Calculated properties

| crystal | space group | case | method | remark | result |
|---|---|---|---|---|---|
| Pb5ZnS3Te3 | #156 | cell parameters taken from Pb5CdS3Te3 | GW (G0W0 from r2SCAN) | - | E_onset (α = 10 μm⁻¹) 1.730 eV; optical reflectivity at a wavelength of 589 nm 49.36 %; index of refraction at 589 nm 5.393; k at 589 nm 1.316; index of refraction at 193 nm 1.184; k at 193 nm 1.798 |
| SiPd2 | #139 | - | rMGGAC | - | electronic DOS in a window of about ±0.4 eV centered on the Fermi energy 0.318 states/eV per atom |
| platinum silver silicide Pt3AgSi6 | #166 | - | MACE-MPA-0 (machine-learned potential) | - | Voigt–Reuss–Hill shear modulus 14.83 GPa; isotropic Young's modulus in the Voigt–Reuss–Hill (VRH) scheme 42.64 GPa; elastic tensor component C11 134.6 GPa; elastic tensor component C12 104.5 GPa; elastic tensor component C13 88.52 GPa; elastic tensor component C33 196.3 GPa |
| vacancy-ordered double perovskite Cs2TeI6 | - | - | PBEsol | without LO-TO splitting | highest-frequency Γ mode without LO–TO splitting 161 cm^-1 |
| W2S3Se | Cm | +2.4% biaxial strain in the (100) plane, other dimensions held | r2SCAN+D3(BJ) | doubtful | average electron effective mass 0.43 m_e |
| Mo2Ru3Ni3 | P-6m2 | - | RPA@r2SCAN | - | ΔE_f -0.04 eV atom⁻¹ |
| Sc2CuGe3 | P-6m2 | - | PET-OMAD-S (machine-learned potential) | without LO-TO splitting | highest-frequency Γ mode without LO–TO splitting 258 cm^-1 |
| Ti3SbO2 | #164 | at a pressure of 12 GPa | PET-OMat-S (machine-learned potential) | - | volume per atom 12.2 Å³ per atom |
| Ba2PdO2F2 | #139 | - | r2SCAN | - | electronic DOS in a window of about ±0.2 eV centered on the Fermi energy 0.479 states/eV per atom |
| Cs3ClBr2 | #164 | - | TPSS | - | average electron effective mass 0.41 m_e |
| Ni2AuCuIn2 intermetallic | #156 | - | vdW-DF2 | - | electronic DOS in a window of about ±0.2 eV centered on the Fermi energy 0.461 states/eV per atom |
| BaSrLaTaO6 | #8 | - | PBEsol | - | E_onset (α = 10 μm⁻¹) 4.434 eV; optical reflectivity at a wavelength of 589 nm 15.24 %; index of refraction at 589 nm 2.281; k at 589 nm 0.000; index of refraction at 193 nm 2.152; k at 193 nm 1.331 |
| FeNi9Zn2 intermetallic | #123 | - | rSCAN | - | net magnetic moment μ 0.64 μB/atom |
| Al2SSe2 | Cc | on the lattice of Ga2SSe2 | HSE06 | - | computed bandgap energy 3.69 eV |
| BaPd2P2 | C2/m | at 3 GPa | r2SCAN | - | mass per unit volume 7.224 g/cc; average nearest-neighbor distance 2.636 angstrom; mean distance between the P site and its first-shell neighbors 2.498 angstrom |
| magnesium hafnium nitride MgHf3N4 | #139 | ε = +2.25% along [001], all other strain components zero | mBEEF | - | electronic DOS in a window of about ±0.2 eV centered on the Fermi energy 0.190 states/eV per atom; ΔE vs. the undeformed cell 8.008 meV atom⁻¹; uniaxial stress (tension positive) 10.28 GPa |